DFT results

gaseous BBr3(py), name: tribromo(pyridine)boron by ωB97X-D3(BJ) → distance from the B centre to the nearest ligand Br atom 1.987 Å, largest B–Br separation between centre and ligand 1.997 Å, distance between B and N 1.612 Å, smallest ∠(Br–B–Br) 111 degrees, widest Br–B–Br angle 112 degrees, smallest angle subtended at boron by its bromine and nitrogen neighbours 106 degrees